NH₃/(2×1)-O/Mo(110) with half a monolayer of threefold-site O, molecular adsorption, coverage 0.89 nm⁻² | rev-vdW-DF2 (remark: not checked against measurements) | adsorption energy (negative if bound): -1.10 eV
Si2H6 adsorbed on hydroxylated monoclinic HfO2(-111), with 2.3 terminal OH and 2.3 bridging OH per nm², coverage 0.76 per nm², intact | rev-vdW-DF2//r2SCAN+rVV10 (remark: not checked against measurements) | adsorption energy (negative if bound): -0.47 eV
SiH₂I₂ on Ni/Si-terminated NiSi(111) | rev-vdW-DF2 (remark: this method missed its lab check; some starts fell apart, so it may be short-lived) | adsorption energy (negative if bound): -0.68 eV | formation energy (against HI(g), SiH4(g) and H2(g)): -2.01 eV
Si₂H₆ on an a-InGaZnO₄ surface with an OH density of 6.9 nm⁻², molecular adsorption, coverage 0.86 nm⁻² | r2SCAN+rVV10 (remark: not checked against measurements; one small patch, and a learned potential made the glass; the surface is metastable, as it has a lower form; at best metastable, as a reacted form is lower in r2SCAN+rVV10) | adsorption energy (negative if bound): -0.54 eV
InMe3 adsorbed on Si0.5Ge0.5(100)-(2×1), with one H on each dimer atom, molecular adsorption, coverage 0.82 nm⁻² | r2SCAN+rVV10 (remark: not checked against measurements; one random arrangement of the alloy; at best metastable, as a reacted form is lower in r2SCAN+rVV10) | adsorption energy (negative if bound): -0.54 eV
Ni(111) slab with adsorbed Al(acac)(CH₃)₂, acac: acetylacetonate | RPBE//rev-vdW-DF2 (remark: the same calculation in rev-vdW-DF2 missed its lab check; some starts fell apart, so it may be short-lived) | adsorption energy (negative if bound): 1.18 eV | formation energy (against Al(s), CH4(g), H2O(g) and H2(g)): 6.97 eV
HCN on Si-terminated CoSi₂(111) | rev-vdW-DF2 (remark: this method missed its lab check) | adsorption energy (negative if bound): -1.36 eV | formation energy (against CH4(g), NH3(g) and H2(g)): 1.85 eV
Zr(NEtMe)4 adsorbed on fluorinated monoclinic ZrO2(-111), with 18.0 F per nm², molecular adsorption, coverage 0.75 nm⁻² | HSE06-D3//r2SCAN+rVV10 (remark: not checked against measurements; the surface is metastable, as it has a lower form; a bond of the surface opens) | adsorption energy (negative if bound): -2.36 eV
CF₄ on a Si(100)-(2×1) slab whose dimer atoms each carry one H, molecular adsorption, coverage 0.85 nm⁻² | ωB97M-V//r2SCAN+rVV10 (remark: not checked against measurements) | adsorption energy (negative if bound): -0.20 eV
HCOOH adsorbed on the clean RuO₂(110) surface, molecular adsorption, coverage 0.85 nm⁻² | vdW-DF2 (remark: the same calculation in r2SCAN+rVV10 missed its lab check; at best metastable, as a reacted form is lower in r2SCAN+rVV10) | adsorption energy (negative if bound): -1.14 eV
ZrCl₄ on fully dehydroxylated α-quartz SiO₂(0001), closed by siloxane bridges, molecular adsorption, coverage 0.70 nm⁻² | r2SCAN+rVV10 (remark: not checked against measurements) | adsorption energy (negative if bound): -0.40 eV
HfCl₄ adsorbed on bare bixbyite-structured Y₂O₃(111), molecular adsorption, coverage 0.52 nm⁻² | HSE06-D3//r2SCAN+rVV10 (remark: not checked against measurements; at best metastable, as a reacted form is lower in r2SCAN+rVV10) | adsorption energy (negative if bound): -4.14 eV
atom of chlorine bound to the aluminum-terminated (100) face of RuAl already covered with 5.6 CH₃ units per square nanometer, supercell area of 1.07 nm² | optB88-vdW//rev-vdW-DF2 (remark: the same calculation in rev-vdW-DF2 missed its lab check on clean surfaces) | adsorption energy (negative if bound): -3.81 eV | change in adsorption energy from the clean surface (positive if weaker): 0.44 eV
Hf(NEtMe)4 adsorbed on a free monolayer of MoS2, molecular adsorption, coverage 0.72 nm⁻² | r2SCAN+rVV10 (remark: not checked against measurements) | adsorption energy (negative if bound): -0.87 eV
AlMe3 adsorbed on hydroxylated wurtzite ZnO(10-10), with 3.0 terminal OH, 3.0 bridging OH and 3.0 H2O per nm², molecular adsorption, coverage 0.75 nm⁻² | ωB97M-V//r2SCAN+rVV10 (remark: not checked against measurements; counts from the monomer, though the vapour can be largely dimers; a bond of the surface opens) | adsorption energy (negative if bound): -1.59 eV
Al(N(CH3)2)Cl2 adsorbed on Al/Ir-terminated IrAl(110) | RPBE//rev-vdW-DF2 (remark: the same calculation in rev-vdW-DF2 missed its lab check) | adsorption energy (negative if bound): -1.19 eV | formation energy (against Al(s), CH4(g), NH3(g), HCl(g) and H2(g)): -1.17 eV
H₂O adsorbed on the clean Ru(101̄0) surface, molecular adsorption, coverage 1.09 nm⁻² | rev-vdW-DF2 (remark: the same calculation in r2SCAN+rVV10 missed its lab check) | adsorption energy (negative if bound): -0.71 eV
C₆H₆(ads) on Si-terminated t-MoSi₂(112) with preadsorbed Si (16.9 nm⁻²), supercell area of 1.24 nm² | RPBE//rev-vdW-DF2 (remark: the same calculation in rev-vdW-DF2 missed its lab check on clean surfaces; the surface itself rearranges; the layer rearranges into a lower form than its reference; the layer has a lower arrangement that the search missed) | adsorption energy (negative if bound): 0.37 eV | change in adsorption energy from the clean surface (positive if weaker): 0.13 eV
WF6 adsorbed on fluorinated bixbyite In2O3(111), with 3.4 bridging F per nm², coverage 0.56 per nm², intact | HSE06-D3//r2SCAN+rVV10 (remark: not checked against measurements; at best metastable, as a reacted form is lower in r2SCAN+rVV10; a bond of the surface opens) | adsorption energy (negative if bound): -1.50 eV
N₂ adsorbed on the clean, buckled-dimer Ge(100)-p(2×2) surface, molecular adsorption, coverage 0.78 nm⁻² | r2SCAN+rVV10 (remark: this method missed its lab check) | adsorption energy (negative if bound): -0.14 eV
CH₂NH on Hf/N-terminated HfN(100) | RPBE//rev-vdW-DF2 (remark: the same calculation in rev-vdW-DF2 missed its lab check) | adsorption energy (negative if bound): -1.45 eV | formation energy (against CH4(g), NH3(g) and H2(g)): 1.00 eV
H2 adsorbed on θ-TaN(0001), with a full layer of NH in the places of the next N, coverage 1.12 per nm², intact | vdW-DF2 (remark: not checked against measurements; an idealized termination) | adsorption energy (negative if bound): -0.07 eV
imidazole adsorbed on hydroxylated anatase TiO2(001), with 4.7 terminal OH per nm², molecular adsorption, coverage 0.78 nm⁻² | HSE06-D3//r2SCAN+rVV10 (remark: not checked against measurements; the real surface's reconstruction is left out) | adsorption energy (negative if bound): -1.22 eV
C2H4 adsorbed on Al-terminated θ-CuAl2(001) precovered with 4.1 C2H5 per nm², 1.46 nm² cell | optB88-vdW//rev-vdW-DF2 (remark: the same calculation in rev-vdW-DF2 missed its lab check on clean surfaces; the surface itself rearranges) | adsorption energy (negative if bound): -1.17 eV | change in adsorption energy from the clean surface (positive if weaker): 0.06 eV
AsH3 adsorbed on β-Si3N4(0001) with 6.0 OH and 6.0 NH per nm², coverage 0.67 per nm², intact | ωB97M-V//r2SCAN+rVV10 (remark: not checked against measurements; the surface is metastable, as it has a lower form) | adsorption energy (negative if bound): -0.33 eV
SiCl₂* on Rh(111) | r2SCAN+rVV10//rev-vdW-DF2 (remark: the same calculation in rev-vdW-DF2 missed its lab check; the slab's lower magnetic state isn't used) | adsorption energy (negative if bound): -4.01 eV | formation energy (against HCl(g), SiH4(g) and H2(g)): -3.92 eV
CH₂CHCHCCH₂ on the Si-terminated PtSi(011) surface (axes b < a < c) | r2SCAN+rVV10//rev-vdW-DF2 (remark: the same calculation in rev-vdW-DF2 missed its lab check) | adsorption energy (negative if bound): -3.37 eV | formation energy (against CH4(g) and H2(g)): 4.64 eV
H2O2 adsorbed on Ir(111), with a quarter layer of O in fcc hollows (2×2), coverage 0.98 per nm², intact | r2SCAN+rVV10 (remark: not checked against measurements; at best metastable, as a reacted form is lower in r2SCAN+rVV10) | adsorption energy (negative if bound): -1.01 eV
WCl₅ adsorbed on the hydroxylated (0001) surface of α-Al₂O₃, with 15.3 bridging OH groups per nm², molecular adsorption, coverage 0.73 nm⁻² | rev-vdW-DF2//r2SCAN+rVV10 (remark: not checked against measurements; at best metastable, as a reacted form is lower in r2SCAN+rVV10; a bond of the surface opens) | adsorption energy (negative if bound): -1.13 eV
atomic I adsorbed on Si-terminated NiSi2(111) | rev-vdW-DF2 (remark: this method missed its lab check) | adsorption energy (negative if bound): -2.51 eV | formation energy (against HI(g) and H2(g)): -1.39 eV
YCp3 adsorbed on bare Cu(111), molecular adsorption, coverage 1.14 nm⁻² | vdW-DF2 (remark: the same calculation in r2SCAN+rVV10 missed its lab check) | adsorption energy (negative if bound): -0.59 eV
CH3Cl adsorbed on Si-terminated tetragonal WSi2(112) | RPBE//rev-vdW-DF2 (remark: the same calculation in rev-vdW-DF2 missed its lab check) | adsorption energy (negative if bound): 0.07 eV | formation energy (against CH4(g), HCl(g) and H2(g)): 1.01 eV